Formula, System, Theory, Remark, Vertical level above valence band of Si (charge 0 to +1) [eV], Relaxation energy after the vertical transition (charge 0 to +1) [eV], Mass-weighted displacement ΔQ between the charge states (+1/0) [amu^½ Å]
interstitial hydrogen near the interface between SiO₂ and Si(111), "0.1 Å from interface 1 in a-SiO₂, bonded to 2 Si for q = +1 and to 1 Si for q = -1", DFT-HSE06, one site in one model; a metastable level; this method missed its lab check; includes rebonding, -0.13, 0.84, 4.8